First-principles data

1. amorphous InGaZnO4 of low density (5.53 g/cm³), In atom (bonded to 5 O; 3.94 Å from the defect) at an O vacancy holding one H (charge +1; as H on metal; the missing O was bonded to 1 Ga and 2 Zn; nearest metals Ga at 1.7 Å, Zn at 1.8 Å, Zn at 2.4 Å, Zn at 3.3 Å and Zn at 3.4 Å): r2SCAN (remark: such values missed their lab check, which had only other elements; a learned potential made the glass) quadrupole coupling constant C_Q of ¹¹⁵In 115 MHz, quadrupole asymmetry parameter η 0.89